Simulation summary

Al16 Ir7 Mg6 (Fm3̄m, cubic)
functional: r²SCAN
real relative permittivity (n² − k²) at 633 nm: -2.5
imaginary part of the dielectric function at 633 nm: 13

Hf5 N6 Y1 (C2/m, monoclinic)
functional: r²SCAN
product of resistivity and electron mean free path along the least favourable axis: 9.84 ×10⁻¹⁶ Ω m²

As4 Rh6 Sr1 (P6̄m2, hexagonal)
functional: r²SCAN
modulus of rigidity (G): 66.1 GPa
Young's modulus: 177 GPa
Poisson's coefficient ν: 0.34
volumetric mass density: 9.58 g/cm^3
B: 179 GPa
universal anisotropy index A^U: 0.14

Li7 S6 U1 (R3, rhombohedral)
functional: r²SCAN
calculated minimum vertical gap between the valence and conduction bands: 1.56 eV
calculated Eg^SOC: 1.29 eV